Computed values

alpha-alumina, C_{Al}-Y_{Al}, charge +2, spin 1/2, about C1 symmetry, nucleus: O with 4 Al at 1.88 to 2.05 Å, 2.34 Å from the atom with the most spin by HSE06 => isotropic ¹⁷O hyperfine coupling a -37.1 MHz, axial ¹⁷O hyperfine coupling b (A∥ = a + 2b) -38.8 MHz, quadrupole coupling eQVzz/h of ¹⁷O -1.95 MHz, field-gradient asymmetry η 0.57, net spin on the atom (in its Voronoi cell) 0.226 electrons, net s spin on the atom (in its PAW sphere) 0.006 electrons